Simulation summary

DFT-HSE06 gives CsLiPt [P6₃/mmc] a computed band gap of 1.04 eV.
HSEsol predicts that KRh₂P₂ [I4/mmm] has a computed band gap of 0.00 eV.